Calculated properties

HgMg2S2Te (P3m1) by GGA-PBEsol -> atomic volume 26.5 Å^3/atom
HfZrTiS6 (Cm) by mBEEF (remark: doubtful) -> CBM effective mass 0.84 m₀
OsP4 (C2221) by r²SCAN+rVV10 -> E_f -0.44 eV atom⁻¹
LiPtPd₂ (P4/mmm), on the lattice of MgPtPd2 by MS-PBEl -> electronic density of states near the Fermi level (within about 0.2 eV) 0.811 states/eV per atom, Fermi-surface average of vF 3.756 10⁵ m/s